Computed values

We ran PBE+D3(BJ) on an atomically thin sheet of Bi2Se3 (parallel-stacked bilayer, Se on top of Se) and found that its interlayer binding energy Eb of the two sheets is 0.222 J/m².

When a sheet of InGaTe2 (two layers, turned 180°, Te over Te) is calculated with PBEsol+D4, the interlayer binding energy Eb of the two sheets is 0.210 J/m².

When a sheet of Bi2S3 (two layers, parallel, S over a deeper S) is calculated with PBE+D3(BJ), the interlayer binding energy Eb of the two sheets is 0.344 J/m².

When an atomically thin sheet of Bi2Te3 (untwisted bilayer, Te over a subsurface Te site of the other layer) is calculated with PBE+D3(BJ), the interlayer binding energy Eb of the two sheets is 0.448 J/m².

When an atomically thin sheet of SnO2 (bilayer, 180° twist, O on top of Sn) is calculated with SevenNet-l3i5+D3(BJ) (machine-learned potential), the interlayer binding energy Eb of the two sheets is 0.317 J/m².

When a sheet of GeSb2S4 (two layers, turned 180°, S over S) is calculated with rev-vdW-DF2, the interlayer binding energy Eb of the two sheets is 0.193 J/m².

We ran rev-vdW-DF2 on an atomically thin sheet of SnBiSbTe4 (double layer, interlayer rotation 180°, Te over a subsurface Te site) (remark: doubtful) and found that its interlayer binding energy Eb of the two sheets is 0.324 J/m².

We ran DFT-LDA on a sheet of BiSbSe2Te (two layers, parallel, Se over Se) (remark: doubtful: it includes the strain energy of another functional's geometry) and found that its interlayer binding energy Eb of the two sheets is 0.122 J/m².

When an atomically thin sheet of Al2SeS (bilayer, 180° twist, Se on top of S) is calculated with r2SCAN+D3(BJ), the interlayer binding energy Eb of the two sheets is 0.157 J/m².

When an atomically thin sheet of InS (bilayer, parallel stacking, S over In) is calculated with SevenNet-l3i5+D3(BJ) (machine-learned potential), the interlayer binding energy Eb of the two sheets is 0.252 J/m².

When a sheet of C (two layers, parallel, C over C) is calculated with DFT-LDA, the interlayer binding energy Eb of the two sheets is 0.088 J/m².

We ran GFN1-xTB (tight binding) on an atomically thin sheet of GeC (two monolayers stacked with a 180° twist, carbon over hollow sites) and found that its interlayer binding energy Eb of the two sheets is 0.170 J/m².

We ran PBE+D3 on an atomically thin sheet of InGaSe2 (bilayer, 180° twist, Se on top of In) and found that its interlayer binding energy Eb of the two sheets is 0.270 J/m².

When an atomically thin sheet of InSbSe2Te (bilayer, parallel stacking, Te over In) is calculated with PET-OMat-S+D3(BJ) (machine-learned potential), the interlayer binding energy Eb of the two sheets is 0.381 J/m².

We ran DFT-LDA on an atomically thin sheet of MoSTe (bilayer, 180° twist, Te on top of Mo) and found that its interlayer binding energy Eb of the two sheets is 0.359 J/m².

When a sheet of ZrSSe (two layers, parallel, S over Zr) is calculated with PBE+D3(BJ), the interlayer binding energy Eb of the two sheets is 0.359 J/m².